OFR2 predicts that Mn₂CoPt [P4/mmm, tetragonal] has a magnetic moment per atom of 2.20 μ_B/atom.
r²SCAN gives VFe₂Pd₆ [Fmmm, orthorhombic] (-1% uniaxial deformation along [001]) (remark: doubtful) a magnetic moment per atom of 0.62 μ_B/atom.
GFN1-xTB (tight binding) predicts that W [Pm-3n] (-2% uniaxial strain along [111]) has a total energy per atom referenced to zero strain of 1.955 meV per atom and a uniaxial stress (tension positive) of -1.710 GPa.
SCAN+rVV10 predicts that Pd₅Al₃ [Cmmm, orthorhombic] (remark: doubtful: it includes the strain energy of another functional's geometry) has a formation energy from the elements of -0.95 eV atom⁻¹.
PBEsol gives CoNiSn2 [P21/m] a bulk modulus K of 130 GPa.
r²SCAN predicts that Co₂NiAl₅ [R-3m, rhombohedral] (under 1.5 GPa) has a magnetic moment per atom of 0.46 μ_B/atom.
TM gives IrSbTe [P2₁3, cubic] (biaxially strained by +1% in the (111) plane) an electron band mass of 0.74 m_e.
r²SCAN predicts that CrIr2Ni9 [P4/mmm] has a mass density of 11.59 g/cm^3, a mean nearest-neighbour (NN) spacing of 2.528 Å, a unit-cell parameter a of 3.581 Å, a lattice constant c of 10.77 Å and an Ir-site bond length averaged over the 12 nearest neighbours of 2.538 Å.